Computed values

Q: What does PBEsol give for diamond (C)?
A: The calculated minimum direct band gap is 5.562 eV.
Measurements on it find a smallest direct gap of 7.35 eV (diamond).

Q: What does HSE06 give for an atomically thin sheet of Zr2N2ClBr (space group R3m) (layer number N = 1)?
A: The calculated minimum direct band gap is 3.205 eV.